Calculated properties

- TaS (I41md): PET-MAD-S 1.6 (machine-learned potential) mean atomic volume 15.3 A^3/atom
- Al₃InP₃Sb (Pmm2, #25): HSE06 mean atomic volume 23.7 A^3/atom